Formula & Symmetry & Method & Result \\
\hline
ZrPd12Al3 & P4/mmm & DFT (r2SCAN) & ε_2^inter(0.5 eV) 59; ε_2^inter(0.75 eV) 41; ε_2^inter(1 eV) 26; ε_2^inter(1.25 eV) 22; ε_2^inter(1.5 eV) 23; ε_2^inter(2 eV) 36 \\
CaMgZn2O4 & I-42m, tetragonal & DFT (r2SCAN) & magnitude of e²qQ/h at the Mg site 2.91 MHz; highest ν_NQR(Mg) 0.872 MHz; zinc electric field gradient (V_zz) 4.75 ×10²¹ V/m²; zinc electric field gradient (EFG) asymmetry parameter 0.00; magnitude of e²qQ/h at the Zn site 14.0 MHz; highest ν_NQR(Zn) 4.20 MHz \\